r2SCAN run on Bi3AgO4Br2(110) slab [Amm2], 5.9 Å thick film (remark: doubtful: it includes the strain energy of another functional's geometry) finished: specific surface energy = 0.60 J m-2
PBEsol run on Cu5AgCo [P1], iron on the copper site (next to 1 Ag, 1 Co and 10 Cu), site fraction 1/20 (remark: doubtful: the cells may be in different spin or electronic states, so their differences needn't come from the stated change) finished: spin polarization around the Fermi energy = -29.70 %, net spin magnetization integrated over the cell = 6.031 μ_B
PBEsol run on RuLaBa2O6 [P-1], lutetium on the barium site, doped with 25% lutetium (remark: not the ground state) finished: a = 5.886 Å, unit-cell parameter b = 5.884 Å, c lattice constant = 5.885 Å, average distance from the dopant site to its 12 nearest neighbors = 2.849 Å, per-atom volume change ΔV/V0 = -3.609 %
r²SCAN+SOC run on Sr5PtAg2 [C2/c] finished: density of electronic states g(E) within roughly 0.4 eV on either side of the Fermi level = 0.573 states/eV per atom
HSE06 run on NiGeO3(0001) slab [R-3], 18.2 Å thick film finished: largest atomic spin magnetic moment = 1.746 μ_B
LDA run on Ca2NbN3 [C2/c], (001) surface, 10.5 Å film finished: calculated bandgap = 1.63 eV
r2SCAN run on orthorhombic CaGeO3 perovskite, vanadium on the germanium site, site fraction 1/8 (remark: doubtful) finished: calculated widest DOS gap near the Fermi level EF = 1.565 eV
r²SCAN+SOC run on IrRuZrSc(110) slab [F-43m], 9.1 Å thick film (remark: doubtful) finished: density of electronic states g(E) within roughly 0.2 eV on either side of the Fermi level = 0.658 states/eV per atom
HSE06 run on TlLaSeTe(11-20) slab [R3m], 6.7 Å thick film finished: E_vac − E_CBM = 2.94 eV
PBEsol run on V5BGe3 [P63/mcm], carbon on the boron site, site fraction 1/4 finished: ΔE_sub = 0.35 eV
r2SCAN run on TaAs2(101) slab [I4/mmm], 9.5 Å thick film finished: specific surface energy = 0.53 J m-2
HSE06 run on AgMgRbTe2(100) slab [I-4m2], 11.2 Å thick film finished: calculated minimum vertical band gap = 1.480 eV